- 3C-carborundum (F$\bar{4}$3m, #216), vanadium atom occupying a carbon lattice site, 1E20 defects/cm3 of charge +3, V shifted off its lattice site (interstitial-like, adjacent vacancy), phonon scattering by carriers not included: r2SCAN + T-matrix and Boltzmann transport (remark: this method missed its lab check on dopants that give free carriers) average inverse relaxation time for phonon-defect scattering at 2 THz (mass term only) 0.14 ns⁻¹, average inverse relaxation time for phonon-defect scattering at 3 THz (mass term only) 0.82 ns⁻¹, average inverse relaxation time for phonon-defect scattering at 4 THz (mass term only) 3.4 ns⁻¹, average inverse relaxation time for phonon-defect scattering at 6 THz (mass term only) 40 ns⁻¹, average inverse relaxation time for phonon-defect scattering at 8 THz (mass term only) 110 ns⁻¹, average inverse relaxation time for phonon-defect scattering at 12 THz (mass term only) 41 ns⁻¹